1. Nd₂Ru₅B₄(010) in Fmmm: DFT-r2SCAN work function 2.7 eV
2. copper(II) niobate in Immm: DFT-r2SCAN net moment 0.0 μB per atom
3. In14Ga13SbP28 in R3, no spin: r2SCANh density 4.49 g/cm³
4. AcSc11Te12 in C2/m, no spin: r2SCAN+rVV10 density 5.92 g/cm³, cohesive energy 4.66 eV/atom, states at Fermi level 0.645 per eV per atom
5. Rh₂SnTe in P2₁/m: r2SCAN+rVV10 volume 19 Å³ per atom
6. LiCuSi₂B₁₂(010) in Cc: DFT-r2SCAN ionization potential 4.6 eV
7. BeAl2SiO6 in Pnma: DFT-HSE06 calculated band gap 8.0 eV
8. Cs₂NiPt₃Ge₄ in P1: DFT-r2SCAN shear modulus 17 GPa, Young's modulus 44 GPa
9. La₃MnSi₅ in Fdd2: DFT-r2SCAN density 5.16 g/cm³, energy above competing phases 27 meV/atom, cohesive energy 4.96 eV/atom, states at Fermi level 0.39 per eV per atom
10. Ba₅Nb₆O₁₈ in P4/mmm: DFT-r2SCAN density 6.30 g/cm³, energy above competing phases 4 meV/atom, cohesive energy 6.56 eV/atom, states at Fermi level 0.21 per eV per atom
11. cesium aluminum tungstate in P3̄m1: DD-r2SCANH with spin-orbit coupling calculated band gap 8.5 eV
12. Ni₂₀Sn₃B₆(311) in Fm3̄m, non-spin-polarized: DFT-r2SCAN surface energy 2.1 J/m²
13. Hf10Ge7 in P-31m, (11-22) surface: DFT-r2SCAN work function 4.1 eV
14. Mn₄PbGe in P4/nmm: DFT-r2SCAN energy of formation 0.1 eV per atom
15. SrZn5 in P6/mmm, (30-31) surface: DFT-r2SCAN work function 3.4 eV
16. BaCuInS3 in Cm: r2SCAN+rVV10 shear modulus 18 GPa, Young's modulus 47 GPa
17. molybdic oxide(101) in Pnma: r2SCAN+U ionization potential 8.6 eV [experiment: MoO3 (phase not stated): ionisation energy = 9.6 eV (100 A film evaporated in situ on MAPbI3, UPS)]
18. LiLa2AgTe4 in P-4: r2SCAN+rVV10 volume 34 Å³ per atom
19. MgNi2 in P63/mmc: DFT-r2SCAN energy of formation -0.2 eV per atom [experiment: MgNi2 (MgNi2 type (C36), P63/mmc): formation enthalpy = -55.3 kJ/mol (298 K)]
20. Sr₅Pt₆Ga₆ in Im3̄m: DFT-r2SCAN energy of formation -0.8 eV per atom
21. Y₄Si₂O₇S₃ in I4₁/amd: DFT-r2SCAN net moment 0.0 μB per atom
22. Ti₃₀N₃₁ in P3m1: DFT-r2SCAN density 5.37 g/cm³, energy above competing phases 37 meV/atom, cohesive energy 6.62 eV/atom, states at Fermi level 0.39 per eV per atom
23. PdHf₁₅O₃₂ in P1: DFT-HSE06 calculated band gap 3.3 eV
24. Bi4Se2S in R-3m: r2SCAN+rVV10 bulk modulus 38 GPa